Calculated properties

CsMgP (P4/nmm, tetragonal) | the study of doping limits (r²SCAN+rVV10, against HSE06's band edges) | lowest Fermi level attainable by p-type doping, referenced to the VBM -0.22 eV | n-type pinning energy below the CBM -0.52 eV | higher of the two doping limits, each measured into the gap from its band edge -0.22 eV
Ba$_4$Ce$_2$BiNbO$_{12}$ (R-3, rhombohedral) | the study of doping limits (r²SCAN, against HSE06's band edges) | lowest Fermi level attainable by p-type doping, referenced to the VBM 0.90 eV
ordered Cd$_{0.2}$Zn$_{0.8}$Se (I-4, tetragonal) | the study of doping limits (r²SCAN+rVV10, against HSE06's band edges) | lowest Fermi level attainable by p-type doping, referenced to the VBM -0.42 eV | n-type pinning energy below the CBM -0.16 eV | higher of the two doping limits, each measured into the gap from its band edge -0.16 eV
CdGe$_3$O$_7$ (P-1, triclinic) | the study of doping limits (r²SCAN, against HSE06's band edges) | lowest Fermi level attainable by p-type doping, referenced to the VBM 1.58 eV | n-type pinning energy below the CBM -0.41 eV
Er$_6$PtBr$_{10}$ (P-1, triclinic) | the study of doping limits (r²SCAN+rVV10, against HSE06's band edges) | lowest Fermi level attainable by p-type doping, referenced to the VBM -0.71 eV
Mg$_4$CdZnTe$_2$Se$_4$ (P2$_1$, monoclinic) | the study of doping limits (r²SCAN+rVV10, against HSE06's band edges) | lowest Fermi level attainable by p-type doping, referenced to the VBM -0.44 eV | n-type pinning energy below the CBM 0.11 eV | higher of the two doping limits, each measured into the gap from its band edge 0.11 eV
Zr$_3$Ni$_3$Sb$_4$ (I-43d, cubic) | the study of doping limits (r²SCAN, against HSE06's band edges) | lowest Fermi level attainable by p-type doping, referenced to the VBM -0.55 eV | n-type pinning energy below the CBM -0.41 eV
Li2MgSiTe4 (Pc) | the study of doping limits (r²SCAN, against HSE06's band edges) | lowest Fermi level attainable by p-type doping, referenced to the VBM 0.76 eV | n-type pinning energy below the CBM 1.06 eV | minimum of the electron and hole doping limits 0.76 eV
KCuTe (P63/mmc) | the study of doping limits (r²SCAN+rVV10, against HSE06's band edges) | lowest Fermi level attainable by p-type doping, referenced to the VBM -1.33 eV | n-type pinning energy below the CBM 1.29 eV
In3GaN4 (I-42m) | the study of doping limits (r²SCAN+rVV10, against HSE06's band edges) | lowest Fermi level attainable by p-type doping, referenced to the VBM 0.10 eV | n-type pinning energy below the CBM -2.65 eV
SrCu2GeSe4 (Ama2) | the study of doping limits (r²SCAN, against HSE06's band edges) | lowest Fermi level attainable by p-type doping, referenced to the VBM -0.05 eV | n-type pinning energy below the CBM 0.87 eV
rhombohedral KNbO3 (R3m) | the study of doping limits (r²SCAN, against HSE06's band edges) | lowest Fermi level attainable by p-type doping, referenced to the VBM 1.13 eV | n-type pinning energy below the CBM -0.94 eV